Calculated properties

LAK on r²SCAN geometries gives an O atom (bonded to 2 In and 2 Zn; to 1 In and 2 Zn without the defect; 2.81 Å from the defect) at an O vacancy holding one H (charge +1; as H on metal; the missing O was bonded to 2 In and 2 Zn; nearest metals Zn at 1.5 Å, In at 2.2 Å, In at 2.3 Å, Zn at 2.3 Å and Zn at 3.4 Å) in amorphous In-Ga-Zn-O (In:Ga:Zn = 3:1:1) (remark: such values missed their lab check; a learned potential made the glass) a quadrupole coupling C_Q of ¹⁷O of 3.42 MHz.
LAK on r²SCAN geometries gives an O atom (neighbours In at 2.05 Å (which has 5 O), Zn at 2.07 Å (5 O), In at 2.07 Å (6 O), Zn at 2.31 Å (4 O); 2.65 Å from the defect) at interstitial H (charge -1; as H on metal; nearest metals Zn at 1.7 Å, Zn at 1.8 Å, In at 2.9 Å, Zn at 3.0 Å and Zn at 3.2 Å) in amorphous In-Zn oxide (In:Zn = 1:2) (remark: such values missed their lab check; a learned potential made the glass; usually not the lowest form at this charge) a quadrupole coupling C_Q of ¹⁷O of -2.22 MHz and a field-gradient asymmetry η of 0.83.
LAK on r²SCAN geometries predicts that an O atom (bonded to 4 In; to 3 In without the defect; 2.37 Å from the defect) at interstitial H (charge -1; as H on metal; nearest metals In at 1.8 Å, In at 2.0 Å, In at 2.9 Å, In at 3.1 Å and In at 3.1 Å) in In₂O₃ in the amorphous phase (remark: such values missed their lab check; a learned potential made the glass; usually not the lowest form at this charge; includes a lasting rearrangement of the glass) has a quadrupole coupling C_Q of ¹⁷O of 3.52 MHz.
HSE06 on r²SCAN geometries gives an O atom (bonded to 3 Ga and 1 Zn at 1.83 to 2.44 Å) in amorphous Ga-Zn oxide (Ga:Zn = 5:1) (defect-free, quenched sample 3) (remark: such values missed their lab check; a learned potential made the glass) a quadrupole coupling C_Q of ¹⁷O of 4.38 MHz.
HSE06 on r²SCAN geometries predicts that an O atom (neighbours Ga at 1.85 Å (which has 4 O), Ga at 1.91 Å (5 O), Ga at 2.00 Å (4 O); 2.62 Å from the defect) at interstitial H (charge -1; as H on metal; nearest metals Ga at 1.6 Å, Ga at 2.5 Å, Ga at 2.9 Å, Ga at 3.0 Å and Ga at 3.2 Å) in amorphous Ga-Zn oxide (Ga:Zn = 2:1) (remark: such values missed their lab check; a learned potential made the glass; usually not the lowest form at this charge; the sign means little, as η is near 1) has a quadrupole coupling C_Q of ¹⁷O of -4.83 MHz and a field-gradient asymmetry η of 1.
LAK on r²SCAN geometries gives an O atom (bonded to 4 In; 3.21 Å from the defect) at an O vacancy with one H 3.8 Å away (charge -1; as H on metal; the missing O was bonded to 3 In and 1 Zn; the metals nearest to the vacant site are Zn at 1.8 Å, In at 1.8 Å, In at 2.2 Å, Zn at 2.9 Å and In at 3.2 Å) in amorphous In-Zn oxide (In:Zn = 2:1) (remark: such values missed their lab check; a learned potential made the glass; it may ionize in a larger cell; metals trap two of the electrons, and in HSE06 such forms are almost never as stable as charge +1) a quadrupole coupling C_Q of ¹⁷O of -2.09 MHz.
HSE06 on r²SCAN geometries gives an O atom (bonded to 3 In; to 4 In without the defect; 3.67 Å from the defect) at interstitial H (charge -1; as a hydroxyl; nearest metals Ga at 2.4 Å, In at 2.7 Å, In at 2.7 Å, In at 2.9 Å and In at 3.1 Å) in amorphous In-Ga-Zn-O (In:Ga:Zn = 4:1:1) (remark: such values missed their lab check; a learned potential made the glass; metals trap two of the electrons, and in HSE06 such forms are almost never as stable as charge +1; includes a lasting rearrangement of the glass) a quadrupole coupling C_Q of ¹⁷O of 3.67 MHz.
HSE06 on r²SCAN geometries gives an O atom (bonded to 2 In, 1 Ga and 1 Zn at 1.96 to 2.32 Å) in amorphous In-Ga-Zn-O (In:Ga:Zn = 3:2:1) (defect-free, quenched sample 8) (remark: such values missed their lab check; a learned potential made the glass) a quadrupole coupling C_Q of ¹⁷O of -2.70 MHz.
r2SCAN meta-GGA gives an O atom (bonded to 3 Ga at 1.83 to 1.93 Å) in a-InGaO (In:Ga = 1:2) (defect-free, quenched sample 3) (remark: such values missed their lab check; a learned potential made the glass) a quadrupole coupling C_Q of ¹⁷O of 6.40 MHz and a field-gradient asymmetry η of 0.16.
HSE06 on r²SCAN geometries predicts that an O atom (bonded to 1 In and 2 Ga; 2.63 Å from the defect) at interstitial H (charge -1; as H on metal; nearest metals Ga at 1.6 Å, In at 2.3 Å, Ga at 3.0 Å, In at 3.1 Å and Ga at 3.2 Å) in a-InGaO (In:Ga = 1:5) (remark: such values missed their lab check; a learned potential made the glass; usually not the lowest form at this charge) has a quadrupole coupling C_Q of ¹⁷O of 4.55 MHz.
r2SCAN meta-GGA gives an O atom (bonded to 1 In and 3 Ga at 1.93 to 2.19 Å) in amorphous In-Ga-Zn-O (In:Ga:Zn = 1:4:1) (defect-free, quenched sample 5) (remark: such values missed their lab check; a learned potential made the glass) a quadrupole coupling C_Q of ¹⁷O of 1.53 MHz and a field-gradient asymmetry η of 0.50.
r2SCAN meta-GGA predicts that an O atom (bonded to 2 In and 2 Zn at 1.94 to 2.12 Å) in a-InZnO (In:Zn = 5:1) (defect-free, quenched sample 4) (remark: such values missed their lab check; a learned potential made the glass) has a quadrupole coupling C_Q of ¹⁷O of 2.33 MHz and a field-gradient asymmetry η of 0.19.
r2SCAN meta-GGA predicts that an O atom (bonded to 3 In and 1 Ga; 3.75 Å from the defect) at an O vacancy with one H 3.4 Å away (charge -1; as H on metal; the missing O was bonded to 3 In and 1 Ga; the metals nearest to the vacant site are In at 1.5 Å, In at 2.0 Å, Ga at 2.2 Å, In at 3.3 Å and Ga at 3.6 Å) in amorphous In-Ga oxide (In:Ga = 1:1) (remark: such values missed their lab check; a learned potential made the glass; metals trap two of the electrons, and in HSE06 such forms are almost never as stable as charge +1; the sign means little, as η is near 1) has a quadrupole coupling C_Q of ¹⁷O of 1.62 MHz and a field-gradient asymmetry η of 0.94.
LAK on r²SCAN geometries gives an O atom (bonded to 1 Ga and 2 Zn; 2.97 Å from the defect) at interstitial H (charge +1; as a hydroxyl; nearest metals Zn at 2.4 Å, Zn at 2.5 Å, Zn at 2.5 Å, Ga at 3.0 Å and Zn at 3.0 Å) in a-GaZnO (Ga:Zn = 1:1) (remark: such values missed their lab check; a learned potential made the glass) a quadrupole coupling C_Q of ¹⁷O of 4.30 MHz.
r2SCAN meta-GGA predicts that an O atom (bonded to 2 In and 2 Zn; 2.73 Å from the defect) at an O vacancy (charge +2; the missing O was bonded to 1 In and 3 Zn; nearest metals Zn at 2.2 Å, In at 2.3 Å, Zn at 2.3 Å, Zn at 2.5 Å and Zn at 3.3 Å) in a-InZnO (In:Zn = 1:5) (remark: such values missed their lab check; a learned potential made the glass) has a quadrupole coupling C_Q of ¹⁷O of 2.76 MHz and a field-gradient asymmetry η of 0.34.
r2SCAN meta-GGA gives an O atom (bonded to 2 Ga and 1 Zn; 2.94 Å from the defect) at an O vacancy with one H 2.3 Å away (charge -1; as H on metal; the missing O was bonded to 1 Ga and 3 Zn; the metals nearest to the vacant site are Ga at 1.5 Å, Zn at 1.7 Å, Zn at 1.7 Å, Zn at 2.6 Å and In at 3.4 Å) in amorphous In-Ga-Zn-O (In:Ga:Zn = 1:3:6) (remark: such values missed their lab check; a learned potential made the glass; metals trap two of the electrons, and in HSE06 such forms are almost never as stable as charge +1) a quadrupole coupling C_Q of ¹⁷O of 4.52 MHz and a field-gradient asymmetry η of 0.53.
r2SCAN meta-GGA gives an O atom (bonded to 2 In, 1 Ga and 1 Zn; to 2 Ga and 1 Zn without the defect; 2.53 Å from the defect) at interstitial H (charge -1; as H on metal; nearest metals Ga at 1.6 Å, Zn at 1.8 Å, Ga at 3.1 Å, In at 3.2 Å and Ga at 3.3 Å) in amorphous In-Ga-Zn-O (In:Ga:Zn = 1:3:2) (remark: such values missed their lab check; a learned potential made the glass; usually not the lowest form at this charge) a quadrupole coupling C_Q of ¹⁷O of 2.67 MHz and a field-gradient asymmetry η of 0.30.
r2SCAN meta-GGA predicts that an O atom (bonded to 2 In and 2 Ga at 1.97 to 2.18 Å) in a-InGaO (In:Ga = 2:1) (defect-free, quenched sample 3) (remark: such values missed their lab check; a learned potential made the glass) has a quadrupole coupling C_Q of ¹⁷O of -2.11 MHz and a field-gradient asymmetry η of 0.34.
LAK on r²SCAN geometries gives an O atom (bonded to 1 In and 3 Zn; to 1 In and 2 Zn without the defect; 2.76 Å from the defect) at interstitial H (charge -1; as H on metal; nearest metals Zn at 1.6 Å, In at 1.9 Å, In at 3.1 Å, In at 3.3 Å and Zn at 3.5 Å) in amorphous In-Ga-Zn-O (In:Ga:Zn = 2:1:3) (remark: such values missed their lab check; a learned potential made the glass; usually not the lowest form at this charge) a quadrupole coupling C_Q of ¹⁷O of -3.04 MHz.
HSE06 on r²SCAN geometries gives an O atom (bonded to 3 In and 1 Ga at 2.17 to 2.30 Å) in amorphous In-Ga oxide (In:Ga = 3:1) (defect-free, quenched sample 7) (remark: such values missed their lab check; a learned potential made the glass) a quadrupole coupling C_Q of ¹⁷O of 4.31 MHz.
HSE06 on r²SCAN geometries predicts that an O atom (bonded to 2 Ga and 2 Zn at 1.87 to 2.10 Å) in a-GaZnO (Ga:Zn = 1:2) (defect-free, quenched sample 7) (remark: such values missed their lab check; a learned potential made the glass) has a quadrupole coupling C_Q of ¹⁷O of -2.83 MHz.
r2SCAN meta-GGA predicts that an O atom (bonded to 1 In, 2 Ga and 1 Zn at 1.91 to 2.34 Å) in amorphous In-Ga-Zn oxide (In:Ga:Zn = 2:3:1) (defect-free, quenched sample 8) (remark: such values missed their lab check; a learned potential made the glass; the sign means little, as η is near 1) has a quadrupole coupling C_Q of ¹⁷O of -1.93 MHz and a field-gradient asymmetry η of 0.97.
r2SCAN meta-GGA gives an O atom (bonded to 2 In and 1 Ga; 3.50 Å from the defect) at an O vacancy with one H 4.3 Å away (charge +1; as H on metal; the missing O was bonded to 2 In and 1 Ga; the metals nearest to the vacant site are Ga at 1.9 Å, In at 2.4 Å, In at 2.9 Å, Zn at 3.3 Å and Zn at 4.0 Å) in low-density a-InGaZnO₄ (ρ = 4.75 g/cm³) (remark: such values missed their lab check; a learned potential made the glass) a quadrupole coupling C_Q of ¹⁷O of 5.03 MHz and a field-gradient asymmetry η of 0.48.
HSE06 on r²SCAN geometries predicts that an O atom (bonded to 1 In, 1 Ga and 1 Zn; 2.83 Å from the defect) at interstitial H (charge -1; as a hydroxyl; nearest metals Ga at 2.3 Å, Zn at 2.4 Å, In at 3.0 Å, Ga at 3.1 Å and In at 3.1 Å) in amorphous In-Ga-Zn-O (In:Ga:Zn = 1:1:2) (remark: such values missed their lab check; a learned potential made the glass; it may ionize in a larger cell; metals trap two of the electrons, and in HSE06 such forms are almost never as stable as charge +1) has a quadrupole coupling C_Q of ¹⁷O of 5.51 MHz.